At the harmonic transition-state theory on rev-vdW-DF2 level, the reaction RuCl4* → RuCl3* + Cl* on Al-terminated RuAl(100) precovered with 14.9 Al per nm² (1.07 nm² cell) (remark: this method missed its lab check on clean surfaces' barriers; the saddle has no imaginary mode on a rigid slab; the layer is metastable; the saddle is mainly another motion than the bond's breaking; may be too fast, as any rise to the separated fragments isn't counted) shows a log₁₀ of the surface reaction probability per collision from the gas phase at 300 °C of 0.0. At the optB88-vdW//rev-vdW-DF2 level, AlH(CH3)2 adsorbed on Al-terminated Al3Ta(110) precovered with 17.2 F per nm² (1.4 nm² cell) (remark: the same calculation in rev-vdW-DF2 missed its lab check on clean surfaces; the surface itself rearranges; an adsorbed state may be short-lived; it may split as it lands; the layer has a lower arrangement that the search missed; may include a further rebuilding of the surface; the layer is metastable) shows a surface binding energy of the adsorbate, Eb (negative if bound) of -0.43 eV. At the PBE0-D3(BJ)//ωB97X-D3(BJ) level, the gas-phase protolysis Mo(CH2CHCH2)Cp(CO)2 + CH3CH(CH3)OH → Mo(CH3CH(CH3)O)Cp(CO)2 + CH3CHCH2 (remark: the same calculation in ωB97M-V missed its lab check on transition metals' reaction enthalpies) shows a molar reaction enthalpy ΔrH at T = 298 K of 55.3 kJ mol⁻¹. According to DD-r²SCAN, N on C's site next to S on C's site in 4H-SiC (P63mc) (in its lowest form at each charge) (remark: not checked against measurements) has a (+1/0) CTL above the VBM of 3.13 eV, a pressure derivative of the (+1/0) level position above the valence-band maximum of 5 meV/GPa and a pressure derivative of the (+1/0) level depth below the conduction-band minimum of -2 meV/GPa. According to r²SCAN+rVV10, a neutral Bi atom on Si's site in clean adatom-covered Si(111)-(2×2) surface (in-plane supercell area 1.54 nm²) (remark: this method missed its lab check; the reference's carrier lies at the surface, so it depends on that one's depth) has an energy of segregation from the sixth atomic layer into an adatom's place, negative when favourable of -2.24 eV, a segregation energy from the sixth atomic layer to the top atomic layer (a site that bears an adatom), negative if favourable of -1.45 eV, an E_seg (layer 6 → layer 1, threefold site), negative if favorable of -2.00 eV, a segregation energy from the sixth atomic layer to the second atomic layer, negative if favourable of -0.80 eV and a ΔE_seg(L6→L3), negative for favourable segregation of -0.48 eV. According to optB88-vdW//rev-vdW-DF2, the reaction Ni(CH2CHCH2)2* → Ni(CH2CHCH2)* + CH2CHCH2* on Ni-terminated δ-Ni2Si(100) (axes b < a < c) precovered with 7.6 H per nm² (slab cell with a surface area of 1.05 nm²) (remark: the same calculation in rev-vdW-DF2 missed its lab check on clean surfaces' barriers; it binds differently on the clean surface) has a TS energy shift, covered minus clean surface, gas-referenced of 0.19 eV. At the RPBE on rescaled rev-vdW-DF2 geometries level, hexagonal MoSi2(10-11), Si termination, with O in a subsurface interstitial site (4 O* per cell, areal density 5.6 nm⁻², weakest-binding one moved to its minimum-energy site 2.15–4.3 Å under the surface, other O* staying adsorbed) (remark: the same calculation in rev-vdW-DF2 missed its lab check on pure metals) shows an energy relative to the O adatom of 3.42 eV. At the LAK on r²SCAN+rVV10 geometries level, 2H-MoTe2 (P63/mmc) with S on 2.08% of the Te sites (5.4×10²⁰ cm⁻³) (bulk layered crystal, periodic array of neutral dopants, at the undoped r2SCAN+rVV10 lattice, no spin-orbit coupling) (remark: not checked against measurements) shows a calculated undoped host band gap of 0.942 eV and a calculated HOMO–LUMO gap of the doped supercell over the sampled k-points of 0.931 eV.